Calculated properties

K2PbSe2 in P-3m1 / PET-OMAD-S (machine-learned potential) / lowest zone-center optical phonon frequency (negative if imaginary) 30.29 cm-1